- amorphous In-Ga-Zn oxide (In:Ga:Zn = 3:2:1), In atom (bonded to 6 O; to 5 O without the defect; 3.84 Å from the defect) at an O vacancy holding one H (charge +1; as H on metal; the missing O was bonded to 1 In and 2 Ga; nearest metals Ga at 1.7 Å, Ga at 2.1 Å, In at 2.5 Å, Ga at 3.0 Å and Zn at 3.6 Å): r2SCAN meta-GGA (remark: not checked against measurements; a learned potential made the glass; without the cell's charged background, about 0.2 eV higher per unit of positive charge; with the core hole its sign may differ) initial-state In 1s binding-energy shift (relative to its element's mean in the defect-free film) 0.56 eV, initial-state In 1s binding-energy shift (relative to the same atom without the defect) -0.03 eV
- a-In-Ga-O (cation ratio In:Ga = 2:1), In atom (bonded to 5 O; 2.93 Å from the defect) at an O vacancy holding two H (charge +2; as one H on metal and a hydroxyl; the missing O was bonded to 1 In and 2 Ga; nearest metals Ga at 2.0 Å, Ga at 2.1 Å, In at 2.4 Å, In at 3.0 Å and Ga at 3.7 Å): r2SCAN meta-GGA (remark: not checked against measurements; a learned potential made the glass; without the cell's charged background, about 0.2 eV higher per unit of positive charge; with the core hole its sign may differ) initial-state In 1s binding-energy shift (relative to its element's mean in the defect-free film) 0.38 eV, initial-state In 1s binding-energy shift (relative to the same atom without the defect) 0.17 eV
- amorphous In-Ga-Zn oxide (In:Ga:Zn = 10:1:1), In atom (with a share of the trapped electrons; neighbours O at 2.16, 2.17, 2.25, 2.30 and 2.39 Å; nearest metal In at 2.89 Å; 4.62 Å from the defect) at interstitial H (charge -1; as a hydroxyl; nearest metals Ga at 2.5 Å, In at 2.7 Å, In at 2.9 Å, In at 2.9 Å and In at 2.9 Å): r2SCAN meta-GGA (remark: not checked against measurements; a learned potential made the glass; metals trap two of the electrons, and in HSE06 such forms are almost never as stable as charge +1; without the cell's charged background, about 0.2 eV higher per unit of positive charge; with the core hole its sign may differ) initial-state In 1s binding-energy shift (relative to its element's mean in the defect-free film) 0.31 eV, initial-state In 1s binding-energy shift (relative to the same atom without the defect) 0.29 eV
- In-Ga-Zn oxide (amorphous, 2:3:1 metal atomic ratio), In atom (bonded to 6 O; 3.80 Å from the defect) at an O vacancy with one H 5.5 Å away (charge +1; as H on metal; the missing O was bonded to 1 In and 2 Ga; the metals nearest to the vacant site are Ga at 1.8 Å, Ga at 2.1 Å, In at 2.3 Å, Ga at 2.8 Å and Ga at 3.3 Å): r2SCAN meta-GGA (remark: not checked against measurements; a learned potential made the glass; without the cell's charged background, about 0.2 eV higher per unit of positive charge; with the core hole its sign may differ) initial-state In 1s binding-energy shift (relative to its element's mean in the defect-free film) 0.03 eV, initial-state In 1s binding-energy shift (relative to the same atom without the defect) 0.01 eV